Computed values

Compound & System & Theory & Remark & Result \\
\hline
a-Ga-Zn-O (cation ratio Ga:Zn = 1:5) & 60 Zn atoms, quenched structure 1, no defects & HSE06 on r²SCAN geometries & such values missed their lab check; a learned potential made the glass & mean size of the quadrupole coupling C_Q of ⁶⁷Zn (over all) 23.0 MHz; mean size of the quadrupole coupling C_Q of ⁶⁷Zn (over the 3 bonded to 3 O) 52.6 MHz; mean size of the quadrupole coupling C_Q of ⁶⁷Zn (over the 54 bonded to 4 O) 21.5 MHz; mean size of the quadrupole coupling C_Q of ⁶⁷Zn (over the 3 bonded to 5 O) 20.7 MHz \\
the reaction SiHN(CH3)2* → SiN(CH3)2* + H* on Mo(321) & - & harmonic transition-state theory on r²SCAN+rVV10//rev-vdW-DF2 & the same calculation in rev-vdW-DF2 missed its lab check on barriers & log10 of the forward rate constant in s⁻¹ (200 °C) 12.8; log10 of the forward rate constant in s⁻¹ (300 °C) 12.9; log10 of the forward rate constant in s⁻¹ (400 °C) 13.0; log10 of the backward rate constant in s⁻¹ (300 °C, per site at unit coverages) 7.1 \\